VMnCoGe (space group P4mm)
functional: GGA-PBEsol
DOS within ~0.2 eV of EF: 0.831 states/eV per atom
average band velocity magnitude at EF: 2.035 10⁵ m/s
arithmetic mean of the Voigt and Reuss shear moduli: 90.26 GPa
Young's modulus (Voigt–Reuss–Hill average): 240.3 GPa
elastic modulus C11: 333.0 GPa
elastic modulus C12: 211.4 GPa

Ba2SnIn (space group Cm)
functional: r²SCAN
DOS within ~0.2 eV of EF: 0.674 states/eV per atom
average band velocity magnitude at EF: 3.587 10⁵ m/s

Hg2ZrSb (space group I-4m2), (001) biaxial strain, ε∥ = -2.4%, ε⊥ = 0
functional: GGA-PBEsol
DOS within ~0.2 eV of EF: 0.455 states/eV per atom
average band velocity magnitude at EF: 4.767 10⁵ m/s
strain energy Es: 19.28 meV atom⁻¹
average of the two in-plane principal stresses (tension taken as positive): -6.408 GPa

SnCuNiPd (space group Pmmm)
functional: GGA-PBEsol
DOS within ~0.2 eV of EF: 0.433 states/eV per atom
average band velocity magnitude at EF: 5.860 10⁵ m/s
arithmetic mean of the Voigt and Reuss shear moduli: 59.89 GPa
Young's modulus (Voigt–Reuss–Hill average): 160.7 GPa
ν (Hill average): 0.341
longitudinal wave speed cL in a polycrystal: 4.905 km s⁻¹